Within DFT (r2SCAN), Cs3(SeO4)F [I4/mcm] is found to have an electron occupation of the 2p subshell per fluorine atom of 5.9 and a centre of gravity of the occupied F 2p states with respect to the top of the valence band of -0.65 eV. Within DFT (r2SCAN), Au10CaZn2 [Fmmm, orthorhombic] is found to have an electron occupation of the 5d subshell per gold atom of 9.8, a barycentre of the filled part of the Au 5d band referenced to the Fermi energy of -4.46 eV, an electron occupation of the 3d subshell per zinc atom of 10 and a barycentre of the filled part of the Zn 3d band referenced to the Fermi energy of -7.81 eV. Within r2SCAN+rVV10, CuFrNpTe3 [Cmcm, orthorhombic] is found to have an electron occupation of the 3d subshell per copper atom of 9.8, a centre of gravity of the occupied Cu 3d states with respect to the top of the valence band of -1.89 eV, an electron occupation of the 6d subshell per neptunium atom of 2.4, an electron occupation of the 5f subshell per neptunium atom of 4.0, a centre of gravity of the occupied Np 5f states with respect to the top of the valence band of -0.85 eV and an electron occupation of the 5s subshell per tellurium atom of 1.7. Within DFT (r2SCAN), Ba5Ni2Sr3 [Ibam, orthorhombic] is found to have an electron occupation of the 5p subshell per barium atom of 6.0, a barycentre of the filled part of the Ba 5p band referenced to the Fermi energy of -14.42 eV, an electron occupation of the 3d subshell per nickel atom of 9.2 and a barycentre of the filled part of the Ni 3d band referenced to the Fermi energy of -1.38 eV. Zr3Rh2IrAl3 [P-62m] was studied in DFT (r2SCAN), where its electron occupation of the 3p subshell per aluminum atom equals 2.2 and its barycentre of the filled part of the Al 3p band referenced to the Fermi energy equals -3.14 eV. AgBi4Pt3Sr2 [P-4m2, tetragonal] was studied in r2SCAN+rVV10, where its electron occupation of the 6p subshell per bismuth atom equals 3.6 and its barycentre of the filled part of the Bi 6p band referenced to the Fermi energy equals -3.37 eV. Within DFT (r2SCAN), Zn3AsP [P21/m] is found to have an electron occupation of the 3d subshell per zinc atom of 10, a centre of gravity of the occupied Zn 3d states with respect to the top of the valence band of -7.66 eV, an electron occupation of the 4s subshell per arsenic atom of 1.8, a centre of gravity of the occupied As 4s states with respect to the top of the valence band of -11.11 eV, an electron occupation of the 4p subshell per arsenic atom of 4.7 and a centre of gravity of the occupied As 4p states with respect to the top of the valence band of -3.00 eV. Within r2SCAN+rVV10, C6H13NO3 [P-1, triclinic] is found to have an electron occupation of the 2p subshell per nitrogen atom of 3.7 and a centre of gravity of the occupied N 2p states with respect to the top of the valence band of -6.61 eV. Al5La2Zn3 [Ibam, orthorhombic] was studied in DFT (r2SCAN), where its electron occupation of the 3p subshell per aluminum atom equals 2.5 and its barycentre of the filled part of the Al 3p band referenced to the Fermi energy equals -3.00 eV. Mn2Se6Ti [C2/m, monoclinic] was studied in r2SCAN+rVV10, where its electron occupation of the 3d subshell per manganese atom equals 5.3, its barycentre of the filled part of the Mn 3d band referenced to the Fermi energy equals -3.85 eV, its electron occupation of the 3d subshell per titanium atom equals 2.6, its barycentre of the filled part of the Ti 3d band referenced to the Fermi energy equals -3.15 eV, its electron occupation of the 4p subshell per selenium atom equals 4.5 and its barycentre of the filled part of the Se 4p band referenced to the Fermi energy equals -3.31 eV. Nb2S2TaTe4 [P3m1, trigonal] was studied in r2SCAN+rVV10, where its electron occupation of the 5d subshell per tantalum atom equals 3.7, its electron occupation of the 4d subshell per niobium atom equals 4.3, its barycentre of the filled part of the Nb 4d band referenced to the Fermi energy equals -2.18 eV, its electron occupation of the 5s subshell per tellurium atom equals 1.8, its barycentre of the filled part of the Te 5s band referenced to the Fermi energy equals -10.99 eV and its electron occupation of the 5p subshell per tellurium atom equals 4.1. Within DFT (r2SCAN), RhY2Zn [P21/m, monoclinic] is found to have an electron occupation of the 4d subshell per yttrium atom of 2.1, a barycentre of the filled part of the Y 4d band referenced to the Fermi energy of -1.90 eV, an electron occupation of the 4d subshell per rhodium atom of 8.5, a barycentre of the filled part of the Rh 4d band referenced to the Fermi energy of -2.43 eV, an electron occupation of the 3d subshell per zinc atom of 9.9 and a barycentre of the filled part of the Zn 3d band referenced to the Fermi energy of -7.49 eV. Within DFT (r2SCAN), F12SrTl4Zn3 [Im-3m, cubic] is found to have an electron occupation of the 2p subshell per fluorine atom of 5.7 and a centre of gravity of the occupied F 2p states with respect to the top of the valence band of -2.43 eV. Within DFT (r2SCAN), Sc5Se4Si [I4/m, tetragonal] is found to have an electron occupation of the 3d subshell per scandium atom of 1.9, a barycentre of the filled part of the Sc 3d band referenced to the Fermi energy of -3.16 eV, an electron occupation of the 3p subshell per silicon atom of 3.4, a barycentre of the filled part of the Si 3p band referenced to the Fermi energy of -2.41 eV, an electron occupation of the 4p subshell per selenium atom of 4.8 and a barycentre of the filled part of the Se 4p band referenced to the Fermi energy of -5.00 eV. NO2SrW [P1, triclinic] was studied in DFT (r2SCAN), where its electron occupation of the 5d subshell per tungsten atom equals 3.6, its barycentre of the filled part of the W 5d band referenced to the Fermi energy equals -5.45 eV, its electron occupation of the 2p subshell per oxygen atom equals 5.1, its barycentre of the filled part of the O 2p band referenced to the Fermi energy equals -5.77 eV, its electron occupation of the 2p subshell per nitrogen atom equals 4.2 and its barycentre of the filled part of the N 2p band referenced to the Fermi energy equals -4.76 eV. Within r2SCAN+U, Mn3O8Sb [P63mc, hexagonal] is found to have an electron occupation of the 2p subshell per oxygen atom of 4.9 and a barycentre of the filled part of the O 2p band referenced to the Fermi energy of -4.56 eV.